Computed values

HISS predicts that Ga on Si's site near the interface of pseudomorphic Si0.75Ge0.25 on Si(001) (2.0 Å deep on the Si side of interface 1, 4 Si bonds at the site) (remark: one site in one model; shallow levels aren't counted) has a stable charge across the gap of Si0.75Ge0.25 of -1 e.